When GaKS2 [C2/c] is calculated with AK13, the average high-frequency dielectric constant is 3.131 and the directionally averaged long-wavelength refractive index is 1.770.
When MgBa3O4 [Cmmm] is calculated with DFT-LDA, the average high-frequency dielectric constant is 4.293 and the directionally averaged long-wavelength refractive index is 2.072.
When In2Bi2SO5 [P1] is calculated with GGA-PBEsol, the average high-frequency dielectric constant is 7.073 and the directionally averaged long-wavelength refractive index is 2.659.
We ran GGA-PBEsol on CuCNO [P63mc] and found that its average high-frequency dielectric constant is 4.267 and its directionally averaged long-wavelength refractive index is 2.066.
We ran GGA-PBEsol on CsNaMg2AsP [Imm2] (remark: doubtful) and found that its average high-frequency dielectric constant is 7.115 and its directionally averaged long-wavelength refractive index is 2.667.
When CaBiSbTiO6 [R3] is calculated with r²SCAN, the average high-frequency dielectric constant is 5.233 and the directionally averaged long-wavelength refractive index is 2.288.
We ran GGA-PBEsol on MgHgZnS3 [P3m1] (remark: doubtful) and found that its average high-frequency dielectric constant is 6.681, its directionally averaged lattice thermal conductivity κL at room temperature is 2.634 W/mK, its κL (⊥ c, 300 K) is 3.205 W/mK, its phonon thermal conductivity along the c-axis at room temperature is 1.491 W/mK, its directionally averaged lattice thermal conductivity at room temperature without isotope scattering is 2.695 W/mK and its directionally averaged long-wavelength refractive index is 2.585.
We ran GGA-PBEsol on MgSrBaAs2 [Cmc21] (1 GPa) (remark: doubtful) and found that its average high-frequency dielectric constant is 9.361 and its directionally averaged long-wavelength refractive index is 3.060.
When Zn3MgS3Se [Cm] is calculated with GGA-PBEsol, the average high-frequency dielectric constant is 5.835 and the directionally averaged long-wavelength refractive index is 2.416.
We ran GGA-PBEsol on AlZnMgCuS4 [I-4] and found that its average high-frequency dielectric constant is 5.908, its directionally averaged long-wavelength refractive index is 2.431 and its optical anisotropy Δn (ne − no) is -0.030.
When CsBa2NaCl6 [R3] is calculated with DFT-LDA, the average high-frequency dielectric constant is 2.592, the directionally averaged long-wavelength refractive index is 1.610 and the optical anisotropy Δn (ne − no) is -0.011.
When RbKMg2Sb2 [P4mm] is calculated with GGA-PBEsol (remark: doubtful), the average high-frequency dielectric constant is 7.757 and the directionally averaged long-wavelength refractive index is 2.785.